Calculated properties

half-Heusler HfIrSb [#216], substitutional niobium impurity at the hafnium site (Nb_Hf), substitution level 1/16 by r2SCAN meta-GGA -> lattice parameter along the a axis 6.297 Å, ⟨d⟩ from the doped site to its 4 NNs 2.690 Å, ΔV_atom/V_atom -0.137 %
rhombohedral magnesium mercury telluride MgHg3Te4 [#160], (11-20) surface plane, thickness t = 6.9 Å by DFT (PBEsol) -> E_vac − E_VBM 5.05 eV
tetragonal barium zirconium titanium nitride Ba2ZrTiN4 [#99], substitutional oxygen impurity at the nitrogen site (O_N) (next to 1 Zr), substitution level 1/16 by WC (remark: doubtful) -> total magnetization of the cell 0.352 μB, max. atomic spin moment ms 0.054 μB
triclinic Ga2Al3N2P3 [#1], substitutional silicon impurity at the aluminum site (Si_Al) (site 2 of 3), substitution level 1/9 by HSE06 hybrid DFT (remark: doubtful: it includes the strain energy of another functional's geometry) -> substitution energy 1.61 eV
monoclinic Sn3Ge2Se10 [#12], 2D form, 1L by PET-OMat-S (machine-learned potential) (remark: doubtful: it includes the strain energy of another functional's geometry) -> enthalpy of formation -0.24 eV per atom
CaBiS2Br [C2/m], Cl substituting for S (4-fold site), 1 in 12 by r2SCAN meta-GGA -> lattice parameter along the a axis 13.29 Å, cell length b 4.173 Å, cell parameter along the c axis 10.11 Å, ⟨d⟩ from the doped site to its 4 NNs 2.929 Å, ΔV_atom/V_atom 1.510 %
RbBaHgBi [F-43m], neutral Hg-on-Ba antisite, 32-atom cell, from the pure elements by r2SCAN meta-GGA -> energy of formation 2.73 eV
monoclinic Hg2Zn2S3Se [#8], (010) surface plane, thickness t = 4.0 Å by DFT (PBEsol) -> E_vac − E_CBM 3.85 eV
Co2Ni [I41/amd], (001) surface, 5.2 Å film by DFT (PBEsol) (remark: doubtful) -> magnetic moment 1.46 Bohr magnetons per atom
monoclinic cadmium mercury oxide Cd2HgO3 [#9] by rev-vdW-DF2 -> enthalpy of formation -0.89 eV per atom
tetragonal intermetallic Ba2MgAl7 [#115], neutral vacant aluminum site (Vac_Al) (site 1 of 5), 30 atoms/cell by r2SCAN meta-GGA -> DOS within ~0.4 eV of EF 0.375 states/eV per atom
cubic magnesium silicide Mg2Si [#225], substitutional antimony impurity at the silicon site (Sb_Si), substitution level 1/16 by HSE06 hybrid DFT (remark: doubtful) -> substitution energy -0.36 eV
Ba2LaRuO6 [R-3], C substituting for O, 1 in 18 by r2SCAN meta-GGA (remark: not the ground state) -> substitution energy 5.85 eV
tetragonal intermetallic Mg4CoIr3Sn4 [#121] by r2SCAN meta-GGA -> volume 19.2 Å^3/atom
Cu3AsTe4 [Pmn21] by PET-OMat-S (machine-learned potential) -> enthalpy of formation -0.04 eV per atom
tetragonal KNaLaNbO5 [#129], substitutional tin impurity at the niobium site (Sn_Nb), substitution level 1/4 by AM05 (remark: doubtful: it includes the strain energy of another functional's geometry) -> substitution energy 6.05 eV
rhombohedral lutetium molybdenum nitride LuMoN3 [#161] by DFT (PBEsol) -> volume 11.9 Å^3/atom
trigonal tantalum niobium carbide Ta4Nb2C3 [#157], neutral vacant niobium site (Vac_Nb), 27 atoms/cell by r2SCAN meta-GGA -> DOS within ~0.4 eV of EF 0.391 states/eV per atom
monoclinic Hf3Pd4Ge2Si2 [#12] by r2SCAN meta-GGA -> DOS within ~0.4 eV of EF 0.293 states/eV per atom
tetragonal intermetallic LaPtInGa2 [#129], neutral vacant platinum site (Vac_Pt), 30 atoms/cell by HSE06 hybrid DFT -> DOS within ~0.4 eV of EF 0.344 states/eV per atom
monoclinic barium nickel phosphide BaNi3P2 [#12] by SevenNet-0 (machine-learned potential) -> softest optical mode frequency at q = 0 (negative if unstable) 63.32 cm-1
orthorhombic intermetallic Ca3Mg2In3 [#71], (010) surface plane, thickness t = 12.3 Å by HSE06 hybrid DFT (remark: doubtful: it includes the strain energy of another functional's geometry) -> E_surf 0.63 J/m^2
tetragonal intermetallic TaNi [#129], (001) surface plane, thickness t = 17.3 Å by DFT (PBEsol) -> calculated energy gap 0.00 eV
TaCo4Cu [F-43m], neutral Cu-on-Co antisite, 24-atom cell by DFT (PBEsol) -> DOS within ~0.4 eV of EF 1.184 states/eV per atom, spin polarization P close to the Fermi level -36.82 %, total magnetization of the cell 8.23 μB, max. atomic spin moment ms 0.703 μB
CaZn2TeO6 [R3], Cu substituting for Zn (site 1 of 2), 1 in 8 by r2SCAN+rVV10 -> total magnetization of the cell 1 μB, max. atomic spin moment ms 0.685 μB
orthorhombic zirconium titanium platinum silicide ZrTiPt2Si2 [#26], (010) surface plane, thickness t = 22.3 Å by r2SCAN meta-GGA -> DOS within ~0.2 eV of EF 0.431 states/eV per atom
orthorhombic WMo3Se4Te4 [#25] by DFT-LDA -> calculated largest energy gap near the Fermi level 0.790 eV, calculated highest occupied to lowest unoccupied eigenvalue gap 0.790 eV
tetragonal cesium manganese fluoride Cs3MnF7 [#127], substitutional potassium impurity at the cesium site (K_Cs) (10-fold site), substitution level 1/12 by PBEsol+U -> total magnetization of the cell 12 μB, max. atomic spin moment ms 2.869 μB
tetragonal intermetallic Mn3Co4Ga [#139] by DFT (PBEsol) -> transverse elastic wave velocity in the polycrystal 3.590 km/s, Debye characteristic temperature from elastic data 533.9 K
trigonal intermetallic Mg6Pd2Cu [#164], (11-20) surface plane, thickness t = 4.6 Å by DFT (PBEsol) -> vacuum work function 3.48 eV
tetragonal intermetallic MnCo2Al3 [#123], (110) surface plane, thickness t = 8.0 Å by r2SCAN meta-GGA -> DOS within ~0.2 eV of EF 0.409 states/eV per atom, spin polarization P close to the Fermi level -23.90 %, max. atomic spin moment ms 3.819 μB
La3Au3Sb4 [I-43d], Ag substituting for Au, 1 in 12 by r2SCAN meta-GGA -> lattice parameter along the a axis 10.21 Å, ⟨d⟩ from the doped site to its 8 NNs 2.998 Å, ΔV_atom/V_atom 0.075 %